DFT results

Crystal, Space group, System, Functional, Remark, Result
ordered Ga₀.₃₇₅Al₀.₆₂₅P₀.₅As₀.₅, R3m, "neutral vacant aluminum site (site 3 of 5), supercell of 48 atoms", r²SCAN, "doubtful: the moment doesn't fit the electron count, so bands are partly filled on this k-mesh", net magnetic moment of the simulation cell (spin only) 2.875 μ_B; maximum spin magnetic moment on a single atom 0.395 μ_B
SrTiO₃, R3̄c, "neutral vacant titanium site, supercell of 40 atoms", B3LYP, doubtful, net magnetic moment of the simulation cell (spin only) 4 μ_B